1. Rb2V3O8 (P4bm), (100) surface, ending in O over Rb: r2SCAN+U surface energy γ 0.59 J/m^2
2. (100)-oriented half-Heusler YPdSb surface, YSb termination above Pd, from the bulk band edges: HSE06 IP 3.40 eV